r²SCAN gives ordered Al0.25In0.75S (Pm) (remark: doubtful: it relaxed to a cell whose proportions differ from the given one's by over 8%) an electron effective mass m* of 0.47 mₑ.

PBEsol predicts that ordered Zn0.375Cd0.625S (Cm) has an electron effective mass m* of 0.13 mₑ.